Calculated properties

formula & symmetry & case & functional & formation energy [eV] \\
\hline
Lu4O12Zr3 & P-1 & neutral Zr-on-Lu antisite (Zr_Lu) (site 1 of 2), 38-atom cell, chemical potentials of the pure elements & HSE & 2.06 \\